First-principles data

Task: estimate the DD-PBE0 on HSE06 geometries result for the C_O-N_O complex in low quartz (silica) (charge 0, spin 1/2, about C1 symmetry, nucleus: O with 2 Si at 1.61 to 1.62 Å, 2.75 Å from the atom with the most spin).
Answer: ¹⁷O isotropic hyperfine coupling constant -5.74 MHz, b(¹⁷O) in A∥ = a + 2b -3.27 MHz, CQ(¹⁷O) -5.12 MHz and Voronoi spin population of the atom 0.018 electrons